compound; symmetry; system; functional; remark; result
WMoSTe3; Cm; As substituting for Te (site 1 of 3), 1 in 12; rVV10; doubtful: it relaxed to a cell whose proportions differ from the given one's by over 8%; "total magnetic moment per cell 0.435 μ_B; maximum local spin moment 0.074 μ_B"
Cu2Ti3CrS8; R-3m; -; DFT (r2SCAN); not the ground state; "unit-cell edge length a 7.006 angstrom; unit cell dimension c 17.42 angstrom"
SrPdSb; P63/mmc; Ag substituting for Pd, 1 in 12; TM; -; near-Fermi-level density of states (DOS, window half-width ≈ 0.4 eV) 0.569 states/eV per atom
tetragonal Mg4RhCu3; P4/mmm; -; DFT (LDA); -; near-Fermi-level density of states (DOS, window half-width ≈ 0.4 eV) 0.397 states/eV per atom